[r²SCAN] Pr2Co2I (P63/mmc): formation energy = -0.58 eV/atom